{"formula": "zinc metasilicate (100)", "sg": "C2/m", "case": "11.8 Å film", "xc": "DFT-PBE", "surface energy [J/m²]": 1.58}